Simulation summary

When TaNb5C6 (R32, no. 155) is calculated with GGA-PBEsol, the electronic DOS in a window of about ±0.4 eV centered on the Fermi energy is 0.424 states/eV per atom. We ran r²SCANh on AgYIn2I6 (R3) and found that its calculated VBM–CBM gap is 2.62 eV. We ran SG4 on Cu2ZnGeTe4 (Ama2) (+1.5% uniaxial strain along [010], other dimensions held) and found that its strain energy is 1.494 meV atom⁻¹ and its σ_uniaxial (tensile > 0) is 1.260 GPa. When TiHfN2 (R-3m, no. 166) (under an applied pressure of 2 GPa) is calculated with PET-MAD-S 1.6 (machine-learned potential), the atomic volume is 10.5 Å³/atom.